According to PET-OMat-S (machine-learned potential), Ta3TiMo5 in Cm, monoclinic has a transverse speed of sound in a polycrystal of 2.340 km/s and an elastic Debye temperature of 307.7 K.
According to AM05, Cs3KAu4 in Im-3m has a transverse speed of sound in a polycrystal of 1.084 km/s and an elastic Debye temperature of 108.2 K.
At the MACE-MPA-0 (machine-learned potential) level, ordered BaMgSi0.75Ge0.25 in Pm, monoclinic shows a transverse speed of sound in a polycrystal of 2.144 km/s and an elastic Debye temperature of 233.5 K.
According to PET-MAD-S 1.6 (machine-learned potential), ZrNbV4Ir2 in Pm has a transverse speed of sound in a polycrystal of 2.848 km/s and an elastic Debye temperature of 381.8 K.
According to rigid-ion Morse (force field), ordered ZnSi0.75Ge0.25O3 in R3, rhombohedral has a transverse speed of sound in a polycrystal of 4.048 km/s and an elastic Debye temperature of 649.1 K.
At the DFT-PBEsol level, Ba2CaAg2S4 in C2/m, monoclinic shows a transverse speed of sound in a polycrystal of 2.331 km/s and an elastic Debye temperature of 270.1 K.
According to MACE-MPA-0 (machine-learned potential), Co2Ni5Pt3Cu6 in P1, triclinic has a transverse speed of sound in a polycrystal of 2.492 km/s and an elastic Debye temperature of 359.2 K.
At the MACE-MPA-0 (machine-learned potential) level, Ba2SrZn3O6 in C2 shows a transverse speed of sound in a polycrystal of 2.438 km/s and an elastic Debye temperature of 316.4 K.
At the DFT-PBEsol level, ordered Al0.5In0.5N in Cmmm, orthorhombic shows a transverse speed of sound in a polycrystal of 3.509 km/s and an elastic Debye temperature of 492.7 K.
At the PET-OMat-S (machine-learned potential) level, MgMnIn4Se3S5 in Cm, monoclinic shows a transverse speed of sound in a polycrystal of 2.136 km/s and an elastic Debye temperature of 246.9 K.
At the MACE-MPA-0 (machine-learned potential) level, VFe2Pd4Pt2 in C2/m, monoclinic shows a transverse speed of sound in a polycrystal of 2.457 km/s and an elastic Debye temperature of 335.8 K.
At the SevenNet-l3i5 (machine-learned potential) level, Ba4SO3 in Cmce, orthorhombic shows a transverse speed of sound in a polycrystal of 1.989 km/s and an elastic Debye temperature of 227.5 K.